DFT results

According to r²SCAN, pyrargyrite Ag3SbS3 [R3c] has an electronic permittivity by r2SCAN of 8.50.